Compound	Space group	Method	Result
samarium bismuth oxide SmBiO4	C2/c, #15	r2SCAN	formation energy from the elements -2.17 eV atom⁻¹
tantalum niobium sulfide Ta2NbS6	C2/m, #12	r2SCAN	formation energy from the elements -1.19 eV atom⁻¹
B2O6SnTi	R3, #146	r2SCAN	volume per atom 11.7 Å3/atom
thallium silver telluride Tl3AgTe2	P2_1/c, #14	DD-RSH-CAM with spin-orbit coupling	computed DD-RSH-CAM minimum direct gap minus fundamental gap 0.08 eV